First-principles data

Compound & Space group & Case & Functional & Remark & Surface energy [J m-2] \\
\hline
PtF4 (110) surface & #43 & 6.8 Å thin film & GGA-PBE & - & 0.56 \\
ordered CdS0.5Se0.5 (11-20) surface & #156 & 8.4 Å thin film & MS2 & doubtful: it includes the strain energy of another functional's geometry & 0.32 \\
TaW2CN2 (010) surface & #38 & 4.4 Å thin film & MACE-MPA-0 (machine-learned potential) & - & 2.17 \\
EuCd2As2 (0001) surface & #164 & 21.8 Å thin film & SevenNet-l3i5 (machine-learned potential) & - & 0.38 \\
Cs2PtI6 (111) surface & #225 & 13.0 Å thin film & r2SCAN meta-GGA & - & 0.08 \\
RbCuBr3 (010) surface & #60 & 12.2 Å thin film & DFT-LDA & not the ground state; doubtful: it includes the strain energy of another functional's geometry & 0.19 \\
ordered HgS0.2Te0.8 (100) surface & #44 & 6.8 Å thin film & PBE+D3 & doubtful: it includes the strain energy of another functional's geometry & 0.35 \\
Mg2ZnSTe2 & P3m1 & (11-20) surface, 8.7 Å film & PBE+D3(BJ) & doubtful: it includes the strain energy of another functional's geometry & 0.38 \\
AlCu (11-20) surface & #187 & 6.9 Å thin film & GGA-PBEsol & - & 1.26 \\
ordered Ge0.5SiSn0.5C (100) surface & #44 & 9.3 Å thin film & rev-vdW-DF2 & doubtful: it includes the strain energy of another functional's geometry & 1.74 \\
Cu2TlSe2 (100) surface & #139 & 5.7 Å thin film & r2SCAN+SOC & doubtful: it includes the strain energy of another functional's geometry & 0.37 \\
B3NP2 (100) surface & #44 & 9.0 Å thin film & PET-OMat-S (machine-learned potential) & - & 1.10 \\
ordered Zr0.25Hf0.75O2 (010) surface & #65 & 6.9 Å thin film & DFT-LDA & - & 1.12 \\
orthorhombic NiSi (001) surface & #62 & 5.6 Å thin film & WC & doubtful: it includes the strain energy of another functional's geometry & 2.18 \\
ordered Cd0.5Hg0.5Se (11-20) surface & #156 & 4.3 Å thin film & GGA-PBEsol & - & 0.20 \\
WMo2AlN4 (010) surface & #8 & 4.6 Å thin film & GGA-PBE & - & 1.20 \\
WMoN (110) surface & #109 & 7.5 Å thin film & SevenNet-l3i5 (machine-learned potential) & - & 2.60 \\
WTi5C6 & C2/m & (100) surface, 12.8 Å film & r2SCAN meta-GGA & doubtful: it includes the strain energy of another functional's geometry & 1.74 \\
B3 ZnO (110) surface & - & 4.9 Å thin film & DFT-LDA & doubtful: it includes the strain energy of another functional's geometry & 1.17 \\
CaAgCoAs2 (100) surface & #119 & 4.1 Å thin film & GGA-PBEsol & - & 0.67 \\
K3GaP2 (110) surface & #15 & 21.8 Å thin film & optB88-vdW & doubtful: it includes the strain energy of another functional's geometry & 0.30 \\
Ni9Al2Ge (0001) surface & #164 & 18.3 Å thin film & r2SCAN meta-GGA & doubtful: it includes the strain energy of another functional's geometry & 2.17 \\
AlSb & F-43m & (110) surface, 17.4 Å film & DFT-LDA & doubtful: it includes the strain energy of another functional's geometry & 0.71 \\
PbBi (110) surface & #123 & 9.8 Å thin film & GGA-PBE & doubtful: it includes the strain energy of another functional's geometry & 0.30 \\